## Y,P co-doped antipolar orthorhombic Pbca HfO₂ with 3.12% Y and 3.12% P on the cation sites, no applied stress, one SQS realization with cell contents Hf₃₀YPO₆₄
HSE06 on r2SCAN+rVV10 geometries results
remark: not checked against measurements
highest occupied level relative to that of the polar Pca2_1 phase, aligned at the anions: 0.03 eV
ΔE_CBM vs polar Pca21 phase (anion alignment): -0.14 eV